DFT results

Calculations on CH$_{3}$CH$_{2}$OH* → CH$_{3}$CH$_{2}$O* + H* on Ru(0001) with 1.3 hfac ligands per nm² preadsorbed (1.59 nm² cell, hfac: hexafluoroacetylacetonate) with harmonic transition-state theory on optB88-vdW//rev-vdW-DF2 (remark: the same calculation in rev-vdW-DF2 missed its lab check on clean surfaces' barriers; the barrier may be too high, as the path starts above the reactants' lowest state; any barrier to entering the layer is left out) yield a log10(s$_{r}$) at 300 °C, with s$_{r}$ the reactive sticking coefficient without blocking by the layer of -0.7.
Calculations on the reaction MoO2I2* → MoO2I* + I* on Mo(321) precovered with 5.4 Si per nm² (1.11 nm² cell) with harmonic transition-state theory on r²SCAN+rVV10//rev-vdW-DF2 (remark: the same calculation in rev-vdW-DF2 missed its lab check on clean surfaces' barriers; may be too fast, as any rise to the separated fragments isn't counted) yield a log10 of the fraction of gas-phase collisions with the surface that lead to reaction at 300 °C of 0.0.
With harmonic transition-state theory on RPBE//rev-vdW-DF2, we obtain for Ir(CH$_{2}$CHCH$_{2}$)(CO)$_{3}$* → Ir(CH$_{2}$CCH$_{2}$)(CO)$_{3}$* + H* on Ir(111) precovered with 5.6 NH/nm² (lateral cell area: 1.61 nm²) (remark: the layer has a lower arrangement that the search missed; the layer rearranges into a higher form than its reference, and a lower one may exist; the search may have missed a lower arrangement of the layer; may be too fast, as any rise to the separated fragments isn't counted) a log10(s$_{r}$) at 300 °C, with s$_{r}$ the reactive sticking coefficient without blocking by the layer of -6.8.
Calculations on the elementary step HCOOH* → CHOH* + O* on the Rh(111) surface precovered by 2.5 Me-amd nm⁻² (1.57 nm² cell, Me-amd: N,N'-dimethylacetamidinate) with harmonic transition-state theory on RPBE//rev-vdW-DF2 (remark: the barrier may be too high, as the path starts above the reactants' lowest state; any barrier to entering the layer is left out) yield a log10(s$_{r}$) at 300 °C, with s$_{r}$ the reactive sticking coefficient without blocking by the layer of -17.0.